Task: estimate the r2SCAN result for an O atom (bonded to 2 Ga and 1 Zn at 1.85 to 2.00 Å) in amorphous In-Ga-Zn-O (In:Ga:Zn = 3:2:1) (defect-free quenched configuration #4) (remark: such values missed their lab check; a learned potential made the glass).
Answer: ¹⁷O quadrupole coupling C_Q (eQV_zz/h) 5.69 MHz and asymmetry η$_Q$ of the quadrupole coupling tensor 0.68

Q: What does LAK on r2SCAN geometries give for an O atom (bonded to 2 In and 1 Ga; 3.44 Å from the defect) at an O vacancy with one H 4.2 Å away (charge -1; as H on metal; the missing O was bonded to 1 In and 2 Ga; the metals nearest to the vacant site are Zn at 1.7 Å, In at 1.8 Å, In at 2.3 Å, In at 2.4 Å and Ga at 3.5 Å) in amorphous In-Ga-Zn-O (In:Ga:Zn = 4:1:1) (remark: such values missed their lab check; a learned potential made the glass; metals trap two of the electrons, and in HSE06 such forms are almost never as stable as charge +1)?
A: The ¹⁷O quadrupole coupling C_Q (eQV_zz/h) is 5.06 MHz.

Task: estimate the HSE06 on r2SCAN geometries result for an O atom (bonded to 1 In and 2 Ga; 3.94 Å from the defect) at interstitial H (charge +1; as a hydroxyl; nearest metals Ga at 2.5 Å, Ga at 2.5 Å, Ga at 3.3 Å, Zn at 3.4 Å and Ga at 3.5 Å) in amorphous In-Ga-Zn-O (In:Ga:Zn = 1:3:2) (remark: such values missed their lab check; a learned potential made the glass).
Answer: ¹⁷O quadrupole coupling C_Q (eQV_zz/h) 4.59 MHz

Q: What does HSE06 on r2SCAN geometries give for an O atom (bonded to 4 In; 3.32 Å from the defect) at an O vacancy holding one H (charge +1; as H on metal; the missing O was bonded to 3 In; nearest metals In at 2.0 Å, In at 2.0 Å, In at 2.2 Å, Zn at 3.3 Å and In at 3.6 Å) in amorphous In-Zn oxide (In:Zn = 5:1) (remark: such values missed their lab check; a learned potential made the glass)?
A: The ¹⁷O quadrupole coupling C_Q (eQV_zz/h) is 3.12 MHz.

Q: What does HSE06 on r2SCAN geometries give for an O atom (bonded to 1 In and 2 Ga; 2.89 Å from the defect) at interstitial H (charge -1; as H on metal; nearest metals Ga at 1.6 Å, Zn at 1.8 Å, Ga at 2.8 Å, Ga at 2.9 Å and Ga at 3.0 Å) in amorphous In-Ga-Zn-O (In:Ga:Zn = 1:4:1) (remark: such values missed their lab check; a learned potential made the glass; usually not the lowest form at this charge)?
A: The ¹⁷O quadrupole coupling C_Q (eQV_zz/h) is 6.01 MHz.

Q: What does HSE06 on r2SCAN geometries give for an O atom (bonded to 3 Ga; 2.59 Å from the defect) at interstitial H (charge +1; as a hydroxyl; nearest metals Ga at 2.3 Å, Ga at 2.7 Å, In at 2.7 Å, Ga at 2.8 Å and Ga at 2.9 Å) in amorphous In-Ga oxide (In:Ga = 1:2) (remark: such values missed their lab check; a learned potential made the glass; includes a lasting rearrangement of the glass)?
A: The ¹⁷O quadrupole coupling C_Q (eQV_zz/h) is 4.43 MHz.

Q: What does LAK on r2SCAN geometries give for an O atom (bonded to 1 In and 3 Ga; to 1 In and 2 Ga without the defect; 3.08 Å from the defect) at interstitial H (charge -1; as a hydroxyl; nearest metals Ga at 2.4 Å, In at 2.5 Å, In at 2.6 Å, Ga at 3.1 Å and In at 3.2 Å) in non-crystalline In-Ga oxide of metal composition In:Ga = 1:1 (remark: such values missed their lab check; a learned potential made the glass; metals trap two of the electrons, and in HSE06 such forms are almost never as stable as charge +1; includes a lasting rearrangement of the glass)?
A: The ¹⁷O quadrupole coupling C_Q (eQV_zz/h) is 1.53 MHz.

Q: What does HSE06 on r2SCAN geometries give for an O atom (bonded to 1 Ga and 3 Zn; 2.98 Å from the defect) at an O vacancy holding one H (charge +1; as H on metal; the missing O was bonded to 4 Zn; nearest metals Zn at 1.7 Å, Zn at 1.9 Å, Zn at 2.1 Å, Zn at 2.4 Å and Zn at 3.4 Å) in non-crystalline Ga-Zn oxide of metal composition Ga:Zn = 1:2 (remark: such values missed their lab check; a learned potential made the glass)?
A: The ¹⁷O quadrupole coupling C_Q (eQV_zz/h) is -2.56 MHz.

Task: estimate the LAK on r2SCAN geometries result for an O atom (bonded to 1 In, 1 Ga and 1 Zn; 2.76 Å from the defect) at an O vacancy with one H 2.9 Å away (charge -1; as H on metal; the missing O was bonded to 2 In, 1 Ga and 1 Zn; the metals nearest to the vacant site are In at 1.4 Å, Ga at 1.7 Å, In at 2.5 Å, Zn at 2.5 Å and In at 3.6 Å) in amorphous In-Ga-Zn-O (In:Ga:Zn = 3:1:1) (remark: such values missed their lab check; a learned potential made the glass; metals trap two of the electrons, and in HSE06 such forms are almost never as stable as charge +1).
Answer: ¹⁷O quadrupole coupling C_Q (eQV_zz/h) 3.96 MHz

Q: What does HSE06 on r2SCAN geometries give for an O atom (bonded to 3 Ga; to 3 Ga and 1 Zn without the defect; 3.05 Å from the defect) at an O vacancy holding one H (charge -1; as H on metal; the missing O was bonded to 2 Ga and 1 Zn; nearest metals Ga at 1.7 Å, Zn at 2.0 Å, Ga at 2.5 Å, Zn at 3.0 Å and Ga at 3.1 Å) in non-crystalline Ga-Zn oxide of metal composition Ga:Zn = 2:1 (remark: such values missed their lab check; a learned potential made the glass; metals trap two of the electrons)?
A: The ¹⁷O quadrupole coupling C_Q (eQV_zz/h) is 4.90 MHz.

Task: estimate the HSE06 on r2SCAN geometries result for an O atom (bonded to 4 In; 3.38 Å from the defect) at an O vacancy holding one H (charge +1; as H on metal; the missing O was bonded to 3 In and 1 Ga; nearest metals Ga at 1.8 Å, In at 2.2 Å, In at 2.3 Å, In at 2.8 Å and Ga at 3.4 Å) in non-crystalline In-Ga oxide of metal composition In:Ga = 3:1 (remark: such values missed their lab check; a learned potential made the glass).
Answer: ¹⁷O quadrupole coupling C_Q (eQV_zz/h) -2.50 MHz

Task: estimate the r2SCAN result for an O atom (bonded to 1 In and 2 Zn; 3.28 Å from the defect) at an O vacancy with one H 3.2 Å away (charge -1; as H on metal; the missing O was bonded to 4 Zn; the metals nearest to the vacant site are Zn at 1.5 Å, Zn at 1.6 Å, Zn at 2.0 Å, Zn at 2.7 Å and Zn at 3.2 Å) in non-crystalline In-Zn oxide of metal composition In:Zn = 1:3 (remark: such values missed their lab check; a learned potential made the glass; it may ionize in a larger cell; metals trap two of the electrons, and in HSE06 such forms are almost never as stable as charge +1).
Answer: ¹⁷O quadrupole coupling C_Q (eQV_zz/h) 5.40 MHz and asymmetry η$_Q$ of the quadrupole coupling tensor 0.32

Q: What does HSE06 on r2SCAN geometries give for an O atom (bonded to 1 In and 2 Zn; to 1 In, 1 Ga and 2 Zn without the defect; 1.75 Å from the defect) at an O vacancy (charge +2; the missing O was bonded to 1 In, 1 Ga and 1 Zn; nearest metals Ga at 1.8 Å, Zn at 2.1 Å, In at 2.4 Å, Zn at 3.3 Å and In at 3.4 Å) in amorphous In-Ga-Zn-O (In:Ga:Zn = 5:1:3) (remark: such values missed their lab check; a learned potential made the glass)?
A: The ¹⁷O quadrupole coupling C_Q (eQV_zz/h) is 4.49 MHz.

Task: estimate the HSE06 on r2SCAN geometries result for an O atom (bonded to 3 In and 1 Ga; 3.45 Å from the defect) at an O vacancy (charge +2; the missing O was bonded to 1 In, 2 Ga and 1 Zn; nearest metals In at 1.9 Å, Ga at 2.2 Å, Zn at 2.2 Å, Ga at 2.3 Å and Zn at 2.9 Å) in amorphous In-Ga-Zn oxide (In:Ga:Zn = 2:1:1) (remark: such values missed their lab check; a learned potential made the glass).
Answer: ¹⁷O quadrupole coupling C_Q (eQV_zz/h) -2.00 MHz

Q: What does HSE06 on r2SCAN geometries give for an O atom (bonded to 2 In, 1 Ga and 1 Zn; to 2 In and 1 Zn without the defect; 3.63 Å from the defect) at interstitial H (charge +1; as a hydroxyl; nearest metals Ga at 2.5 Å, Zn at 2.6 Å, Zn at 2.8 Å, In at 2.9 Å and In at 2.9 Å) in amorphous In-Ga-Zn-O (In:Ga:Zn = 2:3:1) (remark: such values missed their lab check; a learned potential made the glass; the sign means little, as η is near 1)?
A: The ¹⁷O quadrupole coupling C_Q (eQV_zz/h) is -1.31 MHz.

Q: What does r2SCAN give for an O atom (neighbours Zn at 1.92 Å (which has 3 O), Zn at 1.99 Å (3 O), Zn at 2.01 Å (4 O), Zn at 2.09 Å (4 O); 2.86 Å from the defect) at an O vacancy holding one H (charge -1; as H on metal; the missing O was bonded to 1 Ga and 2 Zn; nearest metals Ga at 1.8 Å, Zn at 1.9 Å, Zn at 2.5 Å, Ga at 2.9 Å and Zn at 3.4 Å) in amorphous In-Ga-Zn-O (In:Ga:Zn = 1:3:6) (remark: such values missed their lab check; a learned potential made the glass; it may ionize in a larger cell; metals trap two of the electrons, and in HSE06 such forms are almost never as stable as charge +1)?
A: The ¹⁷O quadrupole coupling C_Q (eQV_zz/h) is -3.35 MHz and the asymmetry η$_Q$ of the quadrupole coupling tensor is 0.19.